DFT results

| crystal | case | functional | remark | stable charge q between the valence and conduction band edges of a-InGaZnO$_{4}$ [e] |
|---|---|---|---|---|
| an O vacancy near the interface of amorphous SiO2 on amorphous InGaZnO4 | 1.3 Å into the amorphous InGaZnO4 from interface 1 | r2SCAN | one site in one model; shallow levels aren't counted; a lower structure may be missing | 2 |
| interstitial H near the interface of amorphous Al2O3 on amorphous InGaZnO4 | 2.1 Å into the amorphous InGaZnO4 from interface 1, bonded to 1 O at charge +1, bonded to 1 Zn at charge -1 | TASK | one site in one model; shallow levels aren't counted | 1 |